Calculated properties

MgZn$_2$O$_3$ (space group P3m1, #156) by revPBE+D3 (remark: doubtful: it includes the strain energy of another functional's geometry) -> ΔH$_f$ -1.8 eV per atom
ordered Sn$_{0.5}$Ge$_{0.5}$Te (space group Fd$\bar{3}$m, #227) by LAK -> computed E$_{gap}$ 0.0 eV
HSnPO$_3$, ultrathin sheet, ε$_{yy}$ = +2.25%, other strain components zero, y in-plane and ⊥ shortest lattice vector by r2SCAN -> electron affinity (EA) 1.8 eV
ZrMoC$_2$ (space group P4/mmm, #123), ε$_{biax}$ = +0.75% in the (001) plane by r2SCAN (remark: doubtful) -> strain-induced change in total energy 2.504 meV/atom
MgPbSSe (space group R3m) by LDA -> incompressibility 66 GPa
Cd5HgS6 (space group P3m1) by LDA -> hole effective mass m$_h$* harmonically averaged over directions 0.219 m₀
ordered Sn$_{0.5}$Ge$_{0.5}$O$_2$ (space group Cmmm, #65), (001) in-plane biaxial strain of +3%, no out-of-plane cell relaxation by SevenNet-l3i5 (machine-learned potential) -> lowest optical phonon frequency at Γ (imaginary shown as negative) 148.9 cm⁻¹
NbSSe, ultrathin sheet, biaxial in-plane strain ε = -1.5% by SevenNet-0 (machine-learned potential) -> strain-induced change in total energy 4.857 meV/atom, mean in-plane stress (σ$_{xx}$ + σ$_{yy}$)/2 (negative in compression) -1.530 N/m
ordered Si$_{0.5}$Sn$_{0.5}$ (space group Pmma, #51), (100) in-plane biaxial strain of -3.6%, no out-of-plane cell relaxation by GFN1-xTB (tight binding) -> lowest optical phonon frequency at Γ (imaginary shown as negative) -79.76 cm⁻¹
Sc$_3$GaO$_6$ (space group R3, #146) by PBEsol -> average volume per atom 11 Å3/atom
molybdenum ditelluride, ultrathin sheet by PBEsol (remark: without LO-TO splitting) -> ω$_{max}$(Γ) 296 cm⁻¹
ordered Hg$_{0.25}$Zn$_{0.75}$S$_{0.75}$Se$_{0.25}$ (space group P3m1, #156) by PBE -> incompressibility 60 GPa